DFT results

Fe$_{3}$SnGe in R-3m, (0001) slab by DFT-r2SCAN → E$_{vac}$ − E$_{F}$ 4.70 eV
CaSnTe2 in P4/nmm by HSE06+D3 → calculated minimum direct band gap 0.79 eV, calculated fundamental gap including spin–orbit effects 0.62 eV, crystallographic density D$_{x}$ 5.62 g/cm³, energy above the lowest-energy combination of other phases 20 meV per atom
Sr7PbO8 in Fm-3m by DFT-HSE06 → calculated E$_{g}$ 3.81 eV
Mo$_{3}$Sb$_{2}$O$_{14}$ in P-1 by DFT-HSE06 → calculated E$_{g}$ 2.63 eV
Mg$_{2}$BeO$_{3}$ in C2/c by DFT-HSE06 → magnetic moment per atom 0.00 μB per atom
NaZn$_{7}$Ge$_{8}$As$_{15}$Se in P1 by DFT-r2SCAN → elastic shear modulus 36 GPa, modulus of elasticity 91 GPa
orthorhombic lead hafnate in Pbam by DFT-r2SCAN → magnetic moment per atom 0.00 μB per atom
BiIn15Se8S16 in Cm by HSEsol → calculated E$_{g}$ 2.25 eV
Nb6AgBi in Cmcm, (010) surface by RPBE (remark: on (010), O next to Ag and Bi, H to Ag and Nb) → dissociative chemisorption energy of H$_{2}$O with fragments on neighbouring sites at the RPBE level 1.53 eV
Sr3BeIn8I32 in Cm by optB86b-vdW → enthalpy of formation -0.69 eV/atom
LiBSe2 in I-42d by r2SCAN+rVV10 → elastic shear modulus 31 GPa, modulus of elasticity 80 GPa
Ni$_{2}$Ge (dinickel germanide) in C2/m by DFT-r2SCAN (remark: the magnetic order is undecided) → site magnetic moment (max.) 0.16 μ_B, J$_{s}$ 0.05 T, magnitude of the spin polarisation of the Fermi-level density of states 0.00 %, energy change from FM to the most stable non-FM ordering 1.8 meV per magnetic atom